Within r²SCAN, tetragonal Sr4AgIn3 [P4/mmm] is found to have a Sr-4d N(EF) per eV per Sr atom of 0.45, an Ag-4d N(EF) per eV per Ag atom of 0.026, an In-5s N(EF) per eV per In atom of 0.034 and an In-5p N(EF) per eV per In atom of 0.64.
rhombohedral Ba2Mg6AgGa [R-3m] was studied in r²SCAN, where its R at λ = 450 nm equals 64 %, its R at λ = 550 nm equals 66 %, its R at λ = 633 nm equals 63 % and its R at λ = 650 nm equals 63 %.